First-principles data

optB88-vdW//r²SCAN+rVV10 run on bare copper(111), reaction Ru(tmm)(CO)3 → Ru(tmm)(CO)2* + CO* (Ru(tmm)(CO)3 = tricarbonyl(trimethylenemethane)ruthenium) at a full inhibitor layer of butanoic acid (bound by nPrCOOH → C4H7O2* + ½ H2; 6.1 per nm²), lateral cell area: 1.48 nm² (remark: not checked against measurements; a higher saddle may lie on the way; a surface atom is drawn up, over an unknown barrier; an unconfirmed saddle; the inhibitors move aside, over an unknown barrier) finished: transition-state energy relative to the separated reactants = 2.27 eV, E_TS − E_IS, with the adsorbed state as initial state (IS) = 2.81 eV, TS energy on the inhibited surface relative to that on the uninhibited surface, each at its best site = 2.31 eV